crystal, case, functional, remark, peak total electron-impact ionization cross section [Å²], electron energy at the peak of the ionization cross section [eV]
gaseous Hf(iPr)Cl3, name: trichloro(isopropyl)hafnium, binary-encounter-Bethe (BEB) theory on Hartree-Fock orbitals with an ωB97M-V threshold, not checked against measurements; Hartree-Fock's electronic state may differ from DFT's, 20.5, 73